compound  space group  case  method  remark  result
hexagonal Zr6MnTe2  P-62m, #189  biaxially strained by +1.5% in the (10-10) plane  PET-OMat-S (machine-learned potential)  -  energy relative to the unstrained cell 4.328 meV/atom; mean in-plane stress, positive in tension 2.108 GPa
trigonal GaAl2PAs2  P3m1, #156  +1% uniaxial deformation along [0001], cell otherwise fixed  DFT (PBEsol)  -  energy relative to the unstrained cell 0.944 meV/atom; uniaxial stress, positive in tension 1.472 GPa
zinc-blende GaAs  F-43m  +4.5% shear strain between [110] and [001]  DFT (PBE)  -  energy relative to the unstrained cell 7.617 meV/atom; shear stress 2.278 GPa
NbW3  Cmmm  +1.5% biaxial strain in the (001) plane  MACE-MPA-0 (machine-learned potential)  -  energy relative to the unstrained cell 10.87 meV/atom; mean in-plane stress, positive in tension 6.791 GPa
trigonal ordered Sn0.3125Ge0.4375Si0.25  P3m1, #156  +3% shear deformation between [1-100] and [11-20]  DFT (PBEsol)  -  energy relative to the unstrained cell 1.394 meV/atom; shear stress 0.792 GPa
trigonal Sr3Hf2SnO9  P-3m1, #164  biaxially strained by +1.6% in the (0001) plane  DFT (PBEsol)  doubtful  energy relative to the unstrained cell 6.281 meV/atom
Mn4GaAlB4  C2/m  +1.5% biaxial strain in the (010) plane, other dimensions held  CHGNet 0.3.0 (machine-learned potential)  -  energy relative to the unstrained cell 4.478 meV/atom; mean in-plane stress, positive in tension 4.569 GPa
perovskite CsCdF3  -  +1.2% shear deformation between [001] and [110]  PBE+D4  -  energy relative to the unstrained cell 0.187 meV/atom; shear stress 0.264 GPa
ScAlN2  P3m1  +1.5% biaxial strain in the (0001) plane  DFT (r2SCAN)  -  energy relative to the unstrained cell 3.951 meV/atom; mean in-plane stress, positive in tension 3.173 GPa
příbramite (CuSbSe2)  Pnma  -1% biaxial strain in the (010) plane  PET-OMAD-S (machine-learned potential)  -  energy relative to the unstrained cell 1.021 meV/atom; mean in-plane stress, positive in tension -0.725 GPa
trigonal Cd5HgS3Te3  P3m1, #156  biaxially strained by -1% in the (11-20) plane  MACE-MPA-0 (machine-learned potential)  -  energy relative to the unstrained cell 1.140 meV/atom; mean in-plane stress, positive in tension -0.573 GPa
orthorhombic GaInAsSb  Pmm2, #25  +1% strain applied along the [010] axis  PET-OMat-S (machine-learned potential)  -  energy relative to the unstrained cell 0.654 meV/atom; uniaxial stress, positive in tension 0.707 GPa